Calculated properties

compound  case  method  remark  result
thermal ALD of WSi2 on Si-terminated tetragonal WSi2(112) from WOF4, then SiH3CH3  doses: 10 Pa for 2 s then 100 Pa for 10 s, with 5 s purges  a mean-field microkinetic model on rev-vdW-DF2 (worse than guessing on published processes)  this model missed its lab check; some by-products' volatility is assumed; saturation is unsure, as dense layers rebuild the surface; no growth of WSi2, with solid SiO2 favoured; that may be false, as this functional puts deposition too far uphill  net per-cycle Si growth at 400 °C 0.00 atoms/nm²; net per-cycle W growth at 400 °C 0.00 atoms/nm²
TiSi2 deposition by thermal ALD on (111)-oriented, silicon-terminated C54 TiSi2 exposed to TiF4 and then Si2H6 in each cycle  doses: 10 Pa for 2 s then 100 Pa for 10 s, with 5 s purges  a mean-field microkinetic model on optB88-vdW//rev-vdW-DF2 (worse than guessing on published processes)  this model missed its lab check; some by-products' volatility is assumed; saturation is unsure, as dense layers rebuild the surface; self-limited growth  net per-cycle Si growth at 200 °C 0.32 atoms/nm²; net per-cycle Ti growth at 200 °C 0.16 atoms/nm²
thermal atomic layer deposition of TaSi2 from TaCl5 followed by SiH3CH3 on the Si-terminated TaSi2(10-12) surface  doses: 10 Pa for 2 s then 100 Pa for 10 s, with 5 s purges  a mean-field microkinetic model on optB88-vdW//rev-vdW-DF2 (worse than guessing on published processes)  this model missed its lab check; some by-products' volatility is assumed; saturation is unsure, as dense layers rebuild the surface; self-limited growth, with solid C favoured  net per-cycle Si growth at 400 °C 4.0 atoms/nm²; net per-cycle Ta growth at 400 °C 2.0 atoms/nm²